{"compound": "gaseous CoF(CO)⁺", "system": "quartet, cation of: carbonylfluorocobalt", "method": "ωB97X-D3(BJ)", "Hirshfeld partial charge on cobalt [e]": 0.87, "Hirshfeld partial charge on fluorine [e]": -0.22, "q_Hirshfeld(CO) [e]": 0.35, "Hirshfeld spin density on Co": 2.77, "Hirshfeld spin density on F": 0.20, "Hirshfeld Nα − Nβ for the carbonyl ligand": 0.03}
{"compound": "HfO₂ in the P21/c phase with Zr/(total cations) = 50% and the dopants filling adjacent cation sheets one at a time perpendicular to the polar cell's a axis", "system": "stress-free, Hf16Zr16O64 cell", "method": "DFT-PBEsol", "smallest of the three pseudocubic lattice parameters [Å]": 5.112, "length of the middle pseudocubic axis [Å]": 5.194, "pseudocubic long-axis length [Å]": 5.283}
{"compound": "bare (0001) face of beta-Si₃N₄", "system": "Cl atom (bonded to Si) of intact adsorbed SiCl4, coverage 0.67 per nm²", "method": "HSE06 ΔSCF on r2SCAN+rVV10 geometries", "remark": "its lab check passed, but had no case like this; the surface is metastable, as it has a lower form; at best metastable, as a reacted form is lower; less sure, as electrons probably drifted into a level that the hole pulls down", "Cl 2p3/2 XPS binding energy referred to the vacuum level of the surface before adsorption and calibrated to a single measured peak [eV]": 205.92}
{"compound": "*SiI₃OH → *SiI₃ + *OH on the Si-terminated (112) facet of tetragonal-phase WSi₂", "method": "RPBE//rev-vdW-DF2", "remark": "a lower path, on which other bonds change too, may exist; only an estimate, as no saddle converged; further bonds break past the saddle", "saddle-point energy with respect to the gaseous reactant [eV]": 0.61}
{"compound": "a-InGaZnO (In:Ga:Zn = 2:1:1)", "system": "O atom (bonded to 1 In, 1 Ga and 2 Zn; 3.53 Å from the defect) at interstitial H (charge +1; as a hydroxyl; nearest metals Ga at 2.3 Å, In at 2.4 Å, Ga at 2.5 Å, Ga at 2.8 Å and In at 3.0 Å)", "method": "LAK on r2SCAN geometries", "remark": "such values missed their lab check; a learned potential made the glass", "¹⁷O C_Q [MHz]": 3.01}
{"compound": "hexagonal La2O3", "space_group": "P-3m1", "system": "Sb on La's site, charge 0, atom: Sb with 4 O at 2.05 to 2.14 Å, part of the defect", "method": "HSE06 ΔSCF on r2SCAN geometries", "remark": "such values missed their lab check, which had only other elements", "Sb 3d BE shift referenced to the antimony-on-lanthanum defect with charge +2 [eV]": -0.62}
{"compound": "HfZrO₄ (hafnium zirconate)", "space_group": "No. 2", "system": "Ga dopant on a Zr site, an ordered alloy", "method": "DFT-HSE06", "remark": "a further charge may be stable; not checked against measurements", "highest stable defect charge state [e]": 1}
{"compound": "quartz (silicon(IV) oxide)", "space_group": "No. 154", "system": "C dopant on a Si site complexed with a N dopant on an O site, charge -1, C1 symmetry, local vibrational mode: the highest of 4, shared by the defect's C and N", "method": "PBEsol at r2SCAN's lattice", "remark": "its lab check passed, but had no case like this; the structure may be metastable in r2SCAN", "harmonic vibrational wavenumber [cm^-1]": 1429}
{"compound": "Nb5GaSn2", "space_group": "I4/mcm", "system": "r2SCAN structure", "method": "HSE06 + Boltzmann transport with a constant relaxation time", "remark": "the same calculation in r2SCAN missed its lab check on Hall coefficients for a constant mean free path", "ordinary RH (B ∥ a, B → 0, 295 K) [×10⁻¹⁰ m³/C]": 2.19, "295 K low-field ordinary Hall coefficient (B along c, electrons negative, holes positive) [×10⁻¹⁰ m³/C]": -17.4, "ordinary Hall coefficient R0 in the weak-field limit at 295 K, averaged over directions (negative for electron-like carriers) [×10⁻¹⁰ m³/C]": -4.34}
{"compound": "elementary step IrH(CO)* + * → IrH* + CO* on Ir(111)", "method": "r2SCAN+rVV10//rev-vdW-DF2", "remark": "the same calculation in rev-vdW-DF2 missed its lab check", "ETS − EIS, with the adsorbed reactant as initial state [eV]": 0.39}
{"compound": "H/O/TiN(111) with a full O layer on the next-layer N sites and an H:O ratio of 1:3, H sitting on O", "system": "butylphosphonic acid adsorbed, 0.93 nm² cell, gas at 10 Pa", "method": "transition-state theory on optB88-vdW//r2SCAN+rVV10", "remark": "not checked against measurements", "log10(θ) at adsorption-desorption equilibrium for the intact molecule, 250 °C, reactions ignored": -0.3}
{"compound": "m-HfO₂ (space group P21/c) with uncompensated oxygen vacancies at 3.12% of oxygen sites", "system": "clamped to the polar phase's (001) plane at -2% biaxial strain, in its own lowest orientation, Hf32O62 cell", "method": "r2SCAN+rVV10", "unit-cell volume per cation site [Å3]": 33.16, "in-plane film stress, averaged over the two in-plane directions (tensile > 0) [GPa]": -9.7}
{"compound": "RuAl", "space_group": "Pm-3m", "system": "antisite disorder, long-range order parameter 0.91, where 1 is ordered and 0 random", "method": "r2SCAN on PBEsol geometries", "remark": "run without spin, though such a defect may be magnetic", "density of states at the Fermi level [states/(eV atom)]": 0.75, "energy per atom relative to the perfect crystal [eV atom⁻¹]": 0.052}
{"compound": "an O vacancy in amorphous In-Ga oxide (In:Ga = 1:2)", "system": "180-atom sample no. 1, Fermi level at the conduction band minimum, against ½O2", "method": "DFT-r2SCAN", "remark": "a learned potential made the glass; not checked against measurements", "site-minimum formation energy, charge 0 [eV]": 2.82}
{"compound": "rutile SnO2", "space_group": "P42/mnm", "system": "B on Sn's site, charge -1, B relaxed off the site, like an interstitial beside a vacancy, no free-carrier scattering, 1e20 defects/cm³", "method": "r2SCAN + T-matrix and Boltzmann transport", "remark": "this method missed its lab check on dopants that give free carriers; the defect's scattering is probably a little low", "300 K lattice thermal conductivity k⊥c [W/(m·K)]": 24.5, "κL ∥ c at room temperature [W/(m·K)]": 33.3}
{"compound": "interstitial O in amorphous In-Ga-Zn oxide (In:Ga:Zn = 1:2:1)", "system": "at a site where it rests at charge 0 as a peroxide ion, with O bonded to Zn at 2.03 Å, In at 2.17 Å, and O bonded to In at 2.18 Å, In at 2.25 Å, In at 2.52 Å", "method": "DFT-r2SCAN", "remark": "a learned potential made the glass; not checked against measurements, and a related check on crystals missed; a single hole may be bound too weakly; one site in one model", "effective two-electron correlation energy (U_eff) [eV]": -0.18}
{"compound": "clean W(110) surface", "system": "reaction MoO2Cl2 → MoOCl2* + O* at a full inhibitor layer of butylphosphonic acid (bound by BuPO3H2 → PC4H10O3* + ½ H2; 5.4 per nm²), 1.48 nm² cell, gas at 10 Pa", "method": "transition-state theory on optB88-vdW//r2SCAN+rVV10", "remark": "not checked against measurements; a higher saddle may lie on the way; from a constrained structure, not a true saddle; other bonds change too; the inhibitors move aside, over an unknown barrier; the top may be a constrained point on the way into the layer; with estimated vibrations", "log10 of the rate constant of the reverse reaction in s⁻¹ at 400 °C": 1.2}
{"compound": "SiClI_ads → SiCl_ads + I_ads on silicon-terminated Mo₃Si(110)", "method": "harmonic transition-state theory on RPBE//rev-vdW-DF2", "log10 of the rate constant of the forward reaction in s⁻¹ at 200 °C": 11.0, "log10 of the rate constant of the forward reaction in s⁻¹ at 300 °C": 11.3, "log10 of the rate constant of the forward reaction in s⁻¹ at 400 °C": 11.6, "log10 kb (s⁻¹ per site, unit coverages) at 300 °C": 9.6}
{"compound": "InGaZnO₄ (indium gallium zinc oxide)", "space_group": "No. 10", "system": "Si dopant on a Ga site complexed with a vacant Ga site, Ga and Zn ordered in rows, charge -1, spin 1/2, about C1 symmetry, nucleus: O with 3 In at 2.09 to 2.11 Å, 3.17 Å from the atom with the most spin", "method": "r2SCAN on HSE06 geometries", "remark": "this charge is never the stable one", "¹⁷O CQ [MHz]": 2.70, "atomic spin population (Voronoi partitioning) [electrons]": 0.046}
{"compound": "α-Al2O3", "space_group": "R-3c", "system": "Sb on Al's site, charge -3, spin 1/2, about C1 symmetry, nucleus: O with 3 Al at 1.78 to 1.86 Å and 1 Sb at 2.34 Å, 2.34 Å from the atom with the most spin", "method": "DFT-HSE06", "remark": "this charge is never the stable one", "p-projected spin magnetization within the atom's PAW sphere [electrons]": 0.072}
{"compound": "polar orthorhombic (Pca21) Hf0.5Zr0.5O2 with Sc on 6.25% of the cation sites and compensating vacancies on 1.56% of the O sites", "system": "clamped to the polar phase's (111) plane at +3% biaxial strain, in its own lowest orientation, one quasi-random Hf15Zr15Sc2O63 cell", "method": "r2SCAN+rVV10", "remark": "not checked against measurements", "smallest of the three pseudocubic lattice parameters [Å]": 5.101, "length of the middle pseudocubic axis [Å]": 5.124, "pseudocubic long-axis length [Å]": 5.307}
{"compound": "gaseous Ga(NCO)2", "system": "name: bis(isocyanato)gallium", "method": "binary-encounter-Bethe (BEB) theory on Hartree-Fock orbitals with an ωB97M-V threshold", "remark": "not checked against measurements", "σ_max (total electron-impact ionization) [Å²]": 10.4, "electron energy at the ionization cross section maximum [eV]": 94}
{"compound": "K–I pair (neutral atoms, isolated)", "system": "lowest electronic state found, classical scattering by the repulsive part of the potential, by centre-of-mass energy", "method": "scalar-relativistic CCSD(T)", "remark": "not checked against measurements", "momentum-transfer cross section at 100 eV [Å²]": 5.13, "momentum-transfer cross section at 300 eV [Å²]": 2.98, "momentum-transfer cross section at 1000 eV [Å²]": 1.46, "momentum-transfer cross section at 3000 eV [Å²]": 0.714}
{"compound": "substrate-free film comprising 5 (111) cation planes of the cubic HfO₂ crystal (P4̄3m)", "system": "bare, held to its symmetry", "method": "r2SCAN on r2SCAN+rVV10 geometries", "remark": "not checked against measurements; keeps its phase only while its symmetry is held", "surface energy γ (mean of both faces) [J/m^2]": 1.24, "excess energy over the monoclinic bulk crystal (space group P21/c) [meV per cation]": 518.9, "magnitude of the vacuum-level step across the film [eV]": 0.05}